DFT results

scalar-relativistic r2SCAN gives a pair of neutral Cu and W atoms in vacuum (best candidate found for the electronic ground state) a highest occupied orbital energy (0.8 Å apart) of -4.42 eV, a highest occupied orbital energy (0.9 Å apart) of -4.21 eV, a highest occupied orbital energy (1 Å apart) of -4.11 eV, a highest occupied orbital energy (1.1 Å apart) of -4.64 eV, a highest occupied orbital energy (1.2 Å apart) of -4.62 eV and a highest occupied orbital energy (1.3 Å apart) of -4.57 eV.
DFT (r2SCAN) predicts that an In atom (bonded to 6 O; 2.32 Å from the defect) at interstitial H (charge -1; as a hydroxyl; nearest metals In at 2.3 Å, Ga at 2.5 Å, In at 2.5 Å, Ga at 2.8 Å and Zn at 3.0 Å) in a-InGaZnO4 obtained at a quenching rate of 3 K ps⁻¹ (remark: not checked against measurements; a learned potential made the glass; metals trap two of the electrons, and in HSE06 such forms are almost never as stable as charge +1; without the cell's charged background, about 0.2 eV higher per unit of positive charge; with the core hole its sign may differ) has an initial-state In 1s binding-energy shift (relative to its element's mean in the defect-free film) of 0.21 eV and an initial-state In 1s binding-energy shift (relative to the same atom without the defect) of 0.45 eV.
ωB97M-V//ωB97X-D3(BJ) predicts that gaseous PCl(OEt) (name: chloro(ethoxo)phosphorus) (remark: not checked against measurements) has an adiabatic electron affinity of 1.11 eV.
PBE0-D3(BJ)//ωB97X-D3(BJ) gives electron-impact ion-pair formation from gas-phase AsH2(NCO) yielding AsH2⁺ and NCO⁻ (remark: not checked against measurements) a thermochemical threshold energy at 0 K of 9.25 eV.
r2SCAN on r2SCAN+rVV10 geometries predicts that the reaction Si-O + H2O → Si-OH + H-O of one molecule with one Si-O bond in amorphous Y2Si2O7 (at one 1.62 Å bond picked for a low transition state, with the attacked Si bonded to 4 O, and the leaving O to 1 Si and 2 Y at angles of 94° and 126° to the bond) (remark: not checked against measurements; a learned potential made the glass; other bonds change too; the search is unsure in glasses with a metal) has an energy of the molecule beside the bond before it reacts (relative to the free gas and the empty glass) of -0.87 eV.
LC-ωPBE-D3(BJ)/SMD//B3LYP-D4 predicts that the aqueous cleavage of the Si-F bond of SiH2(SiH3)-F (a cluster model of silicon after a halogen's etch) by water (3 further explicit waters, in pure water, associative path) (remark: this method missed its lab check; in ωB97M-V/SMD it lies below a neighboring minimum, so is no barrier from that side) has a Gibbs energy of the second transition state relative to the separated reactants (2 H transfers, 25 °C) of 57.0 kJ/mol and a Gibbs energy of the third transition state relative to the separated reactants (Si-F breaks and 2 H transfers, 25 °C) of 59.5 kJ/mol.
r2SCAN ΔSCF on r2SCAN+rVV10 geometries predicts that an S atom (bonded to 4 F, and to 2 Si of the surface) of intact adsorbed SF4 on bare (100)-oriented silicon surface with asymmetric dimers in a primitive (2×2) pattern (surface coverage 0.85 nm⁻²) (remark: not checked against measurements; at best metastable, as a reacted form is lower) has an initial-state part of the S 2p3/2 shift (relative to S bonded to 4 F in gaseous SF4) of -1.13 eV.
ωB97M-V//ωB97X-D3(BJ) predicts that the bimolecular gas-phase insertion step SiCl2 + MoO2I2 → MoO2(SiCl2I)I has a Eckart tunneling factor at the highest transition state (100 °C) of 1, a Eckart tunneling factor at the highest transition state (200 °C) of 1, a Eckart tunneling factor at the highest transition state (300 °C) of 1 and a Eckart tunneling factor at the highest transition state (400 °C) of 1.
LAK + Landauer transport predicts that O interstitial at the asymmetric 86° (8 -9 1 5)/(4 -3 -1 -15) grain boundary in hcp Ru (MLIP stability rank 136/143 (rank 1 most stable), solute coverage 0.97 atoms/nm²) (remark: the same calculation in r2SCAN missed its lab check on pure metals' clean boundaries) has a specific resistance added to the clean boundary's of 0.030 fΩ m², a specific resistance of 0.852 fΩ m², a mean electron reflection probability (incident from the (8 -9 1 5) grain) of 55.4 %, a mean electron reflection probability (incident from the (4 -3 -1 -15) grain) of 61.3 % and a Landauer conductance per area of 0.6848 ×10¹⁵ S/m².
rev-vdW-DF2//r2SCAN+rVV10 predicts that the etch step HF(g) → F (on 3 Pd) + H (on 3 Pd) (HF breaking its H-F bond) on clean Pd(111) (simulation cell with a 1.05 nm² cross-section parallel to the surface) (remark: not checked against measurements; its electronic state is in doubt) has an activation barrier (from the adsorbed state) of 0.83 eV, a transition-state energy (relative to the separated reactants) of 0.66 eV, a reverse barrier of 0.64 eV and an overall barrier (largest rise from any state to a later one) of 0.83 eV.
a collision-limit estimate on ωB97M-V//PBE0-D3(BJ) predicts that the gas-phase reaction Hf(OMe)4(NH3) → Hf(OMe)4 + NH3 (remark: not checked against measurements) has a log10 of an upper bound on the high-pressure rate constant in s⁻¹ (200 °C) of 9.9, a log10 of an upper bound on the high-pressure rate constant in s⁻¹ (300 °C) of 10.9 and a log10 of an upper bound on the high-pressure rate constant in s⁻¹ (400 °C) of 11.7.
ωB97M-V//ωB97X-D3(BJ) gives the gas-phase DI process e⁻ + BCl2(PH3) → 2e⁻ + BCl2⁺ + PH3 (remark: not checked against measurements) a thermochemical threshold energy at 0 K of 8.04 eV.
RPBE//r2SCAN+rVV10 gives an inhibitor layer of 3-hexyne (bound by hexyne → C6H9* + H*) on bare C54-TiSi2(001) (1.57 nm² cell) (remark: r2SCAN+rVV10 missed its lab check on layers' densities and losses; the slab has a lower form) a reaction energy per added molecule (from 0 to 0.6 per nm²) of -0.84 eV, a reaction energy per added molecule (from 0.6 to 1.3 per nm²) of -0.39 eV, a reaction energy per added molecule (from 1.3 to 1.9 per nm²) of -0.10 eV, a reaction energy per added molecule (from 1.9 to 2.6 per nm²) of -0.05 eV and a reaction energy per added molecule (from 2.6 to 3.2 per nm²) of 2.56 eV.
DFT-PBEsol gives a rutile TiO2 supercell (8 formula units) containing 1 oxygen vacancy and 2 Y substituting for Ti (lowest-energy config. found, (110) film strained to match RuO2, s.g. Cm, ideal rutile axes a ≤ b) (remark: not checked against measurements; the rutile cell is partly reconstructed; for one orientation of the dopants; undoped rutile TiO2 comes out much too soft; includes local shifts around the defects) a mean polar displacement of Ti along a of 0.109 Å, a mean polar displacement of Ti along b of 0.041 Å and a mean polar displacement of Ti along c of 0.000 Å.
optB86b-vdW on r2SCAN geometries predicts that Mo diffusion by exchange with a vacancy in Ti2AlC (P6_3/mmc) (substitutional on the Al site, paired with V_Al) (remark: not checked against measurements; an upper bound; activation energies built on it missed their lab check) has a migration barrier (within the (001) plane) of 0.82 eV and a top of the highest hop in which the guest moves (above the lowest guest-vacancy pair) of 0.59 eV.
HSE06 (relaxed in HSE06) predicts that amorphous indium gallium zinc oxide (In:Ga:Zn = 1:2:1 in atomic ratio) with interstitial hydrogen (Δμ = 0 relative to ½H2, E_F = CBM, sample 8 with 171 atoms) (remark: a learned potential made the glass; the activation energy is too high, to judge by measurements) has a lowest formation energy plus long-range migration barrier (charge +1) of 0.63 eV.
RPBE//rev-vdW-DF2 gives the CH2C(O)CHC + O → CHC(O)CHC + OH reaction with all species adsorbed on Mo(110) (remark: not checked against measurements) a reaction energy (each species adsorbed separately) of 1.19 eV.
PBEsol ΔSCF on r2SCAN+rVV10 geometries predicts that a Si atom (in SiH2; bonded to 2 H, and to 2 Ru of the surface) of reacted SiH4 (split into SiH2 (on Ru) and 2 × H (on Ru)) on clean (110)-oriented RuAl surface (surface coverage 1.00 nm⁻²) (remark: not checked against measurements; other products may be lower) has a core-level Si 2p3/2 binding-energy shift (relative to Si bonded to 4 H in gaseous SiH4, after adding the adsorbate-free surface's work function) of -3.44 eV.
HSE06 on r2SCAN+rVV10 geometries gives a 3-layer WSe2 nanosheet with AbA CaC AbA interlayer registry (site letters run upward, cations lowercase and anions uppercase, external field D/ε0 measured along the upward surface normal, nuclei fixed) (remark: not checked against measurements) an out-of-plane electronic polarizability per area over ε0 (slope of the potential step against the field) of 16.50 Å.
ωB97X-D3(BJ) gives gaseous Sn(SiH3)2⁺ (doublet, rearranged, cation of: bis(silyl)tin) a shortest Sn-Si distance of 2.999 Å.
HISS + one-dimensional multiphonon theory with HSE06 coupling predicts that interstitial Co in monoclinic HfO2 (P21/c) (net spin 2 μB at charge +1 and 1 μB at charge 0, in a metastable form at charge +1) (remark: near or past the s-wave limit, so it only shows fast capture; such values missed their lab check badly, and real capture can be far faster) has a direct multiphonon capture cross-section at 300 K (electron capture at charge +1) of 9.8e-14 cm².
PBEsol on r2SCAN geometries gives yttrium on the gold sublattice at the γ_us configuration for (111) slip by 1/6[11-2] in Au (gold) (Fm-3m) (remark: not checked against measurements) a segregation energy (on the site nearest the fault plane, negative if bound) of -0.074 eV.
PBE0-D3(BJ) gives the gas-phase reaction Al(C2H5)2(dmap) → Al(dmap) + CH3CH2CH2CH3 (dmap: 1-dimethylamino-2-propoxide) (remark: not checked against measurements) a reaction enthalpy at 298 K of 131.3 kJ/mol and a reaction entropy at 298 K and 1 bar of 173 J/(mol K).
DFT-PBEsol gives Mo on the Si site at the (103)[010] symmetric tilt grain boundary in C11b MoSi2 (1 antisite/0.99 nm²) (remark: not checked against measurements) a Rice-Wang change in the work of separation per antisite atom (negative if embrittling) (antisite atom at its most stable site on either fracture surface) of -0.72 eV.